Simulation summary

optB86b-vdW predicts that Al4BaO8Sr (space group Imm2) has a computed largest energy gap near the Fermi level of 4.430 eV and a computed highest occupied to lowest unoccupied eigenvalue gap of 4.430 eV.

rVV10 gives AsCoO4 (space group C2/m) a compression modulus of 80 GPa.

r²SCAN+D3(BJ) predicts that S10Sn2Ti2Zr (space group C2/m) has an average interlayer spacing of 5.864 angstrom.

DFT-HSE06 predicts that Au2GeO3 (space group Cc) has an optical transition energy (median) of 7.088 eV.

MVS predicts that a neutral W-on-V antisite (site 2 of 2) in TaWV2S8 (space group P3m1) (36-atom cell) has a near-Fermi-level density of states (DOS, window half-width ≈ 0.4 eV) of 0.308 states/eV per atom, a spin polarization ratio near the Fermi energy of -37.65 %, a total spin moment m_s of the cell of 6.246 μB and a maximum atom-resolved spin moment of 0.952 μB.

DFT-r2SCAN gives a (100)-oriented film of PSiTa (about 8 Å thick (on the ordered crystal's own axes)) a work function of 4.69 eV.

r²SCAN+D3(BJ)+SOC predicts that bismuth at the tellurium position (site 1 of 2) in Pt4S3Se3Te2 (space group P1) (1 in 4) (remark: doubtful: it includes the strain energy of another functional's geometry) has a substitution energy E_sub of 0.27 eV.

r²SCAN+D3(BJ) predicts that Ag2Al2Cu (space group Fmmm) has a V/N of 15.2 A^3/atom.

r²SCAN+SOC gives a neutral missing nickel atom in Hg4Ni (space group Im-3m) (25-atom cell) a near-Fermi-level density of states (DOS, window half-width ≈ 0.4 eV) of 0.363 states/eV per atom.

MVS predicts that silver at the gold position in AuCu2 (space group I4/mmm) (6.25% Ag) has a near-Fermi-level density of states (DOS, window half-width ≈ 0.4 eV) of 0.293 states/eV per atom.

DFT-PBEsol predicts that Mg2TaAlB8 (space group P6/mmm) has a near-Fermi-level density of states (DOS, window half-width ≈ 0.4 eV) of 0.156 states/eV per atom.

r²SCAN+rVV10 predicts that a sheet of Ge2AlTaO6 (space group R3) (2 layers) has a computed direct gap E_g,dir of 3.152 eV.

DFT-r2SCAN gives VSn2TaTe5Se3 (space group Pm) a near-Fermi-level density of states (DOS, window half-width ≈ 0.4 eV) of 0.447 states/eV per atom.

DFT-r2SCAN predicts that Fe4PdPt2 (space group Cm) has a near-Fermi-level density of states (DOS, window half-width ≈ 0.4 eV) of 0.638 states/eV per atom, a spin polarization ratio near the Fermi energy of -58.28 % and a maximum atom-resolved spin moment of 3.122 μB.

DFT-HSE06 gives carbon at the sulfur position in Ag4O4STe (space group P213) (1 in 4) a computed largest energy gap near the Fermi level of 0.808 eV, a computed highest occupied to lowest unoccupied eigenvalue gap of 0.000 eV, a total spin moment m_s of the cell of 2 μB and a maximum atom-resolved spin moment of 0.284 μB.

DFT-HSE06 gives ordered In0.75Ga0.25As (space group Pm-3m) (remark: doubtful: the cell and its end members may not have kept one structure) a ΔH_mix relative to InAs (Fm-3m) and GaAs (Fm-3m) of 29.34 meV/atom.